DFT results

At the r²SCAN level, CuAgHgSiTe4 (space group I-4) shows an average volume per atom of 29.7 Å^3/atom. According to r²SCAN, Ag₄Au₄SSe₃ (space group Cm) has an average volume per atom of 24.5 Å^3/atom. At the PBEsol level, Al₂NbTa₃V₆ (space group R3m) shows an average volume per atom of 14.8 Å^3/atom. At the MACE-MPA-0+D3(BJ) (machine-learned potential) level, AlNbO₄ (aluminum orthoniobate) (space group I-4m2) shows an average volume per atom of 11.8 Å^3/atom. At the LDA level, Si2GeSn (space group Fmm2) (at 3 GPa) shows an average volume per atom of 23.8 Å^3/atom. At the r²SCAN level, AlCdInS₄ (space group I-4) shows an average volume per atom of 24.5 Å^3/atom. At the HSE06 level, Nb3Zn2 (space group I4/mmm) shows an average volume per atom of 17.0 Å^3/atom. At the r²SCAN level, BPt₂ (space group P6₃/mmc) (+0.75% biaxial strain parallel to (0001)) shows an average volume per atom of 12.9 Å^3/atom. At the optPBE-vdW level, HfFe5 (space group F-43m) (at 5 GPa) shows an average volume per atom of 12.8 Å^3/atom. According to r²SCAN+rVV10, CrTa₅ (space group C2/m) (uniaxial [001] strain of -2%) has an average volume per atom of 16.7 Å^3/atom. At the PET-OMAD-S (machine-learned potential) level, Al₂BGaN₄ (space group I-42m) (-1% biaxial strain parallel to (001)) shows an average volume per atom of 9.3 Å^3/atom. According to PBEsol, CdMgSe₄Zn₂ (space group P3m1) has an average volume per atom of 24.7 Å^3/atom. At the PET-OMAD-S (machine-learned potential) level, CaInMgSc (space group F-43m) shows an average volume per atom of 24.5 Å^3/atom. At the HSEsol level, MgNi₂Pd₃ (space group P-3m1) shows an average volume per atom of 13.7 Å^3/atom. At the PBEsol level, ClCsI₄K₄ (space group Immm) shows an average volume per atom of 42.6 Å^3/atom. According to LDA, Al₆Hf₂Y (space group P6/mmm) has an average volume per atom of 17.7 Å^3/atom.